formula  case  functional  remark  O 1s core-level shift relative to the same site in the perfect crystal [eV]  O 1s core-level shift with respect to the site-averaged pristine bulk value [eV]  initial-state O 1s binding-energy shift with respect to the corresponding site in the pristine crystal [eV]  final-state contribution to the O 1s core-level shift relative to the same site in the perfect crystal [eV]
A-type lanthanum sesquioxide  oxygen monovacancy, charge 0, on the O site with 6 La at 2.73 Å, atom: O with 4 La at 2.34 to 2.44 Å, 5.1 Å from the defect  r²SCAN ΔSCF  such values missed their lab check  0.04  0.17  0.06  -0.02